First-principles data

With MACE-MPA-0 (machine-learned potential), we obtain for BaRhO₆I (P312) a volume of 15.9 Å³ per atom.
With MACE-MPA-0 (machine-learned potential), we obtain for CoNi₇Si₂ (I4/mmm) (remark: not the ground state) a shear modulus (Hill average) of 61.94 GPa, a Young's modulus (Hill average) of 166.3 GPa, an elastic constant C11 of 244.5 GPa, an elastic constant C12 of 125.0 GPa, an elastic constant C13 of 155.9 GPa and an elastic constant C33 of 220.1 GPa.
Calculations on TiPd₂ (I4/mmm) (P = 5 GPa) with r2SCAN meta-GGA yield a volume of 14.9 Å³ per atom.
Calculations on TaNb₂Si₂ (P4/mbm) (+1.6% equibiaxial strain in (110)) with MACE-MPA-0 (machine-learned potential) yield an energy relative to the unstrained cell of 9.593 meV/atom and a mean in-plane stress, positive in tension of 5.953 GPa.
Calculations on Ba₂NiO₃F (P4/nmm) with DFT (PBEsol) yield an energy of formation of -2.32 eV per atom.
With DFT (PBEsol), we obtain for AgCu3 (Pmmn) (remark: without LO-TO splitting) a top optical phonon of 249 cm⁻¹.
With PBEsol+DMFT, we obtain for TiSn3S8 (P3m1) a largest lasting moment of a d shell in the paramagnet of 0.017 μB and a largest instantaneous moment of a d shell of 1.413 μB.
With BEEF-vdW, we obtain for HfZrTi₂Pd₂ (P4mm) a density of states within about 0.4 eV of the Fermi level of 0.792 states/eV per atom.
Calculations on Ti₃MoB₄ (R-3m) with DFT (PBEsol) yield a density of states within about 0.2 eV of the Fermi level of 0.395 states/eV per atom.
Calculations on ordered Zn₀.₅Cd₀.₅Sb₄ (P-1) with PET-MAD-S 1.6 (machine-learned potential) yield a bulk modulus of 29 GPa.
Calculations on CaZrIrAl (F-43m) with MACE-MPA-0 (machine-learned potential) yield a shear modulus (Hill average) of 60.06 GPa, a Young's modulus (Hill average) of 158.6 GPa, an elastic constant C11 of 206.7 GPa, an elastic constant C12 of 117.7 GPa, an elastic constant C44 of 73.42 GPa and a Poisson's ratio (Hill average) of 0.321.
Calculations on Sr₂PtCoSi₂ (P-4m2) (-1.6% equibiaxial strain in (001)) with DFT (PBEsol) yield a density of states within about 0.2 eV of the Fermi level of 0.394 states/eV per atom, an energy relative to the unstrained cell of 4.675 meV/atom and a mean in-plane stress, positive in tension of -2.145 GPa.
With HSEsol, we obtain for Ba3La6CoCu2 (P-31m) (P-31m order with 67% unlike pairs) a calculated band gap of 0.00 eV.
With GW (G0W0 from r2SCAN), we obtain for KNbO3 (P4mm) (+1.8% shear strain between [110] and [001]) a calculated smallest direct gap of 4.476 eV.
With PET-OMAD-S (machine-learned potential), we obtain for ordered In₀.₅Al₀.₅Sb (R3m) (-2% equibiaxial strain in (0001)) an energy relative to the unstrained cell of 7.362 meV/atom and a mean in-plane stress, positive in tension of -1.915 GPa.
Calculations on Ta₃Fe₅ (Cmmm) with LDA (VWN) yield a density of states within about 0.2 eV of the Fermi level of 0.964 states/eV per atom, a spin polarisation near the Fermi level of -30.09 % and a largest spin moment on one atom of 1.778 μB.
Calculations on MgPb₂Zn₃Te₆ (P3m1) with HSE06 hybrid DFT yield a density of 5.545 g/cm³, a mean distance to the nearest neighbour of 2.759 Å, a lattice constant a of 4.434 Å, a lattice constant c of 24.63 Å and a mean distance from the Pb site to its 4 nearest neighbours of 3.147 Å.
With HSE06 hybrid DFT, we obtain for Ba2PbBr3I3 (P-62c) a calculated band gap of 3.02 eV.
Calculations on ordered In₀.₆₂₅Ga₀.₃₇₅Bi (C2/m) with DFT (PBEsol) yield a density of states within about 0.4 eV of the Fermi level of 0.543 states/eV per atom, a shear modulus (Hill average) of 13.39 GPa, a Young's modulus (Hill average) of 36.96 GPa, a Poisson's ratio (Hill average) of 0.380, a longitudinal speed of sound in a polycrystal of 2.766 km/s and a transverse speed of sound in a polycrystal of 1.216 km/s.
With PET-OMat-S (machine-learned potential), we obtain for Ir₃CuN (Pm-3m) a longitudinal speed of sound in a polycrystal of 4.724 km/s, a transverse speed of sound in a polycrystal of 2.316 km/s and an elastic Debye temperature of 327.1 K.
With RPA@r2SCAN, we obtain for Hf₂VMoN₂ (Amm2) an energy of formation of -0.90 eV per atom.
Calculations on Ta3In2S6 (R32) with AM05 (remark: doubtful: it includes the strain energy of another functional's geometry) yield an energy of formation of -1.01 eV per atom.
With rVV10, we obtain for C₆H₅FN₂ (P-1) (P = 6 GPa) (remark: doubtful: this method may have relaxed the cell to another structure than the given one) a mean electron mass of 4.26 electron masses.
With HSE06 hybrid DFT, we obtain for Au2HgSiS2Se2 (Fmm2) (on the lattice of Ag2HgSiS2Se2) a calculated band gap of 0.42 eV.